Calculated properties

crystal; symmetry; system; theory; remark; result; observed
HfTiTaN₃; #107; -; PBEsol; -; "C33 527.8 GPa; C44 115.4 GPa; direction-averaged ω_p 7.951 eV; ħω_p,ab 9.155 eV; unscreened plasma frequency along c 4.692 eV; direction-averaged ρλ 6.546 10⁻¹⁶ Ω m²"; -
La₃AgO₆; #10; -; HSE06; doubtful: it includes the strain energy of another functional's geometry; formation energy per atom -2.66 eV atom⁻¹; -
Cu2CdZrS2Se2; Fmm2; -; SevenNet-0 (machine-learned potential); -; "Voigt–Reuss–Hill shear modulus 12.40 GPa; Young's modulus E in the Hill approximation 34.61 GPa; Poisson's ratio ν_H in the Hill approximation 0.395; longitudinal wave speed c_L in a polycrystal 3.826 km/s; shear sound speed (polycrystalline) 1.594 km/s; elastic-constant Debye temperature T_D 187.4 K"; -
calcium titanium oxide; #148; -; r²SCAN; -; "lattice parameter a 5.285 Å; cell length c 15.01 Å; ρ_calc 3.731 g/cm^3; avg. NN distance r_NN 1.960 Å; average bond length from Ca to its 6 closest atoms 2.348 Å"; CaTiO3 (Pnma): density = 4.1 g/cm³ (293 K)
Na₄ZnAs₂; #166; -; PBEsol+U; -; volume per atom 26.5 Å3/atom; -
MgBeZnTe3; P3m1; -; HSE06; -; electron band mass 0.16 m_e; -
ScTlSe₂; #194; -; r²SCAN; -; volume per atom 26.2 Å3/atom; -
CdLaZnIn₂; #107; -; r2SCAN+rVV10; -; formation energy per atom -0.47 eV atom⁻¹; -
TiAlC₂; #123; -; PBEsol; -; elastic-constant Debye temperature T_D 799.8 K; -
Heusler MnCo₂Si; #225; (001) in-plane biaxial strain of +0.5%; PBEsol+SOC; -; magnetic moment per atom 1.25 μ_B/atom; unstrained MnCo2Si (L2_1 Heusler, Fm-3m): saturation moment per atom = 1.25 μB
LaTiNi2; Amm2; on the lattice of LaScNi2; r²SCAN; -; computed electronic band gap 0.00 eV; -
ScPdGa; #187; -; LDA; -; "electronic DOS in a window of about ±0.2 eV centered on the Fermi energy 0.586 states/eV per atom; average band velocity magnitude at E_F 4.412 10⁵ m/s"; -
Pb₄CdSTe₄; #166; (0001) in-plane biaxial strain of +1.6%; GW (G₀W₀@r2SCAN); -; computed electronic band gap 0.97 eV; -
In4AlAs5; I-4m2; -; PET-OMat-S (machine-learned potential); without LO-TO splitting; ω_max(Γ) 330 1/cm; -
PbCd₃Se₄; #121; -; LDA; -; harmonic mean of the directional hole effective masses 0.791 m_e; -
CoCuPd8; Cmmm; -; r²SCAN; -; magnetic moment per atom 0.46 μ_B/atom; -
IrNiIn₄; #123; -; PBEsol; -; B_0 105 GPa; -
In4N3Sb; Pm; -; PET-OMat-S (machine-learned potential); without LO-TO splitting; ω_max(Γ) 491 1/cm; -
TaRh₂; #65; -; HSE06; -; volume per atom 14.7 Å3/atom; -
Hf₂CSn MAX phase; -; -; PBEsol; -; lowest Γ-point phonon frequency excluding acoustic modes (imaginary reported as negative) 53.37 1/cm; -
Ga₃AsN₂; #119; -; HSE06; -; computed electronic band gap 0.00 eV; -
W₂RuAg; #65; -; HSE06; -; computed electronic band gap 0.00 eV; -
SnGe₅P₆; #8; -; HSE06+D3(BJ); -; volume per atom 21.3 Å3/atom; -
C₂MgN₂S₂; #14; -; r2SCAN+D3(BJ); -; electron band mass 1.18 m_e; -